Computed values

* niobium cluster (n = 3) on a bare TaN(100) substrate in the distorted cubic phase, lowest form found, unreacted with the surface: DFT-PBEsol (remark: the same calculation in r2SCAN+rVV10 missed its lab check; rests on an intact structure that is metastable against reacting with the surface; a soft, vacancy-free slab, unlike the real crystal) energy per atom to break the cluster up completely into isolated adatoms on the surface 1.22 eV, E_(N−1) + E1 − EN (adsorbed clusters and isolated adatom) 1.64 eV, E/atom above the bulk metal 1.51 eV
* amorphous In-Zn oxide (In:Zn = 1:5), In atom (bonded to 4 O at 2.03 to 2.10 Å), defect-free, quenched sample 6: HSE06 on r²SCAN geometries (remark: such values missed their lab check, which had only other elements; a learned potential made the glass) ¹¹⁵In quadrupole coupling C_Q (eQV_zz/h) 265 MHz
* reaction Hf(N(CH3)2)3(NH2)(Cp)* → Hf(N(CH3)2)2(NH2)(Cp)* + N(CH3)2* on Hf/N-terminated HfN(100): r²SCAN+rVV10//rev-vdW-DF2 (remark: this method puts whole depositions too far uphill) energy change of the surface reaction, each species adsorbed on its own -0.63 eV
* 4H-SiC, F_C–Sc_Si, 4H polytype, charge +2, on the C site with 4 Si at 1.88 to 1.90 Å and the Si site with 4 C at 1.88 to 1.89 Å: DFT-r2SCAN Bader charge of one Si atom 2.4 Å from the defect center 2.78 e, Bader charge of one C atom 2.6 Å from the defect center -2.61 e, Bader charge of one C atom 2.7 Å from the defect center -2.59 e, 2-atom average of the Si net atomic charge (Bader) at 2.7 Å from the defect center 2.65 e, Bader charge of one C atom 2.8 Å from the defect center -2.60 e, Bader charge of one C atom 2.9 Å from the defect center -2.71 e